Simulation summary

We ran r²SCAN+rVV10 on monoclinic C12H20BPSi (space group P2_1) and found that its hole mass (along b) is 2.5 m_e, its hole mass (at 5° from c) is 3.9 m_e and its hole mass (at 5° from the normal to the bc plane) is 15 m_e.
We ran r²SCAN on rhombohedral Ba2NiRhZn6 (space group R-3m) and found that its elastic constant (C11) is 96.7 GPa, its elastic constant (C12) is 36.9 GPa, its elastic constant (C13) is 47.1 GPa, its elastic constant (C33) is 73.0 GPa, its elastic constant (C44) is 37.6 GPa and its elastic constant (C14) is -24.0 GPa.
We ran r²SCAN on tetragonal NaHg6Tl (space group P4/mmm) and found that its reflectance (450 nm) is 64 %, its reflectance (550 nm) is 51 %, its reflectance (633 nm) is 46 % and its reflectance (650 nm) is 46 %.
When tetragonal ordered BaW0.5Mo0.5O4 (space group I-4) is calculated with r²SCAN shifted to the HSE06 gap, the refractive index at 589 nm (across c) is 1.95 and the refractive index at 589 nm (along c) is 1.93.
We ran r²SCAN+rVV10 on tetragonal Rb2Hg2SnI4 (space group I4/mmm) and found that its mean Bader basin volume (Rb) is 30.6 Å³, its mean Bader basin volume (Hg) is 33.7 Å³, its mean Bader basin volume (Sn) is 23.8 Å³ and its mean Bader basin volume (I) is 49.1 Å³.
When orthorhombic Pt5AgZn6 (space group Cmmm) is calculated with r²SCAN, the mean Bader basin volume (Pt) is 18.6 Å³, the mean Bader basin volume (Ag) is 15.8 Å³ and the mean Bader basin volume (Zn) is 10.5 Å³.
We ran r²SCAN on Ca2YCu2Al7 (space group R-3m) and found that its bulk modulus is 78 GPa.
We ran r²SCAN on hexagonal YAgIn (space group P-62m) and found that its interband ε2 (0.5 eV) is 23, its interband ε2 (0.75 eV) is 43, its interband ε2 (1 eV) is 37, its interband ε2 (1.25 eV) is 40, its interband ε2 (1.5 eV) is 25 and its interband ε2 (2 eV) is 22.
When tetragonal La2Pd3Ga4Sn (space group P-4m2) is calculated with r²SCAN (remark: metallic, and in good metals electrons carry most of the heat), the bulk over shear modulus is 3.43, the longitudinal sound speed is 4.11 km/s, the transverse sound speed is 1.88 km/s, the mean sound speed is 2.12 km/s, the Debye temperature is 231 K and the minimum lattice thermal conductivity is 0.59 W/(m K).
We ran r²SCAN on cubic Ba2CrTaS6 (space group Fm-3m) and found that its mean Bader basin volume (Ba) is 25.6 Å³, its mean Bader basin volume (Cr) is 9.5 Å³, its mean Bader basin volume (Ta) is 11.7 Å³ and its mean Bader basin volume (S) is 25.3 Å³.
We ran r²SCAN+U on monoclinic Ag2Ni2PtO6 (space group C2/m) and found that its nearest neighbours (Ni–O) is 1.98 Å, its nearest neighbours (Pt–O) is 2.01 Å and its nearest neighbours (Ag–O) is 2.25 Å.
When monoclinic Ca4MgIr (space group C2/c) is calculated with r²SCAN, the nearest neighbours (Ca–Ir) is 2.87 Å and the nearest neighbours (Ca–Mg) is 3.41 Å.